First-principles data

Compound & Case & Functional & Remark & Vertical +2-to-+1 level measured from the valence band maximum of 4H-SiC [eV] & Lattice relaxation energy following the vertical +2 → +1 transition [eV] & ΔQ (+2/+1) [amu^½ Å] \\
\hline
interstitial carbon near the 4H-SiC(11$\bar{2}$0)/SiO$_2$ interface & in SiO$_2$ (amorphous), d = 2.2 Å from interface 1, bonded neighbours 1 O + 1 Si and 1 O + 2 Si in charge states +2 and -2, respectively & DFT-HSE06 & one site in one model; one charge is only metastable; includes a wider rearrangement of the stack; the defect moves or rebonds away from this site; this method missed its lab check; includes rebonding & 1.77 & 2.03 & 14.6 \\